{"formula": "monoclinic MnGa2I6Cl2", "sg": "C2/m", "xc": "r²SCAN+U+rVV10", "distance to the next valence band of its spin [eV]": 0.02}